Σ9 (552)/(-1-12)[1-10] asymmetric tilt grain boundary in bcc Nb by r2SCAN → min. Nb-Nb interatomic distance, d_min 2.47 Å